Simulation summary

Task: estimate the PBEsol on HSE06 geometries result for the Ta–In complex (Ta(Hf)–In(Hf)) in monoclinic HfO2 (P2_1/c, #14) (charge +1, spin 1/2, about C1 symmetry, nucleus: O with 3 Hf at 2.04 to 2.19 Å, 2.7 Å from the atom with the most spin) (remark: the sign means little, as η is near 1).
Answer: quadrupole coupling eQVzz/h of ¹⁷O -1.55 MHz

Q: What does r2SCAN on HSE06 geometries give for the Zr–Hf complex (Zr(Al)–Hf(Al)) in corundum (Al2O3) (charge +1, spin 1/2, about C3 symmetry, nucleus: O with 3 Al at 1.85 to 2.01 Å and 1 Hf at 2.00 Å, 4.04 Å from the atom with the most spin, mean of 3 alike) (remark: the sign means little, as η is near 1)?
A: The quadrupole coupling eQVzz/h of ¹⁷O is 2.28 MHz.

Task: estimate the r2SCAN on HSE06 geometries result for the F–N complex (F(i)–N(O)) in monoclinic ZrO2 (P2_1/c, #14) (charge -1, spin 1/2, on the O site with 3 Zr at a mean 2.09 Å, about C1 symmetry, nucleus: O with 4 Zr at 2.13 to 2.33 Å, 2.67 Å from the atom with the most spin) (remark: this charge is never the stable one).
Answer: quadrupole coupling eQVzz/h of ¹⁷O -0.91 MHz and net spin on the atom (in its Voronoi cell) 0.024 electrons

Task: estimate the PBEsol on HSE06 geometries result for the O–W complex (O(i)–W(Hf)) in ordered Hf0.5Zr0.5O2 (Pc, #7) (polar orthorhombic phase, Hf and Zr in alternate (001) planes, charge +1, spin 1/2, about C1 symmetry, nucleus: O with 1 W at 1.91 Å, 1 O at 1.97 Å, 1 Hf at 2.18 Å and 1 Zr at 2.46 Å, part of the defect, 1.97 Å from the atom with the most spin) (remark: this charge is never the stable one; the sign means little, as η is near 1).
Answer: quadrupole coupling eQVzz/h of ¹⁷O 3.88 MHz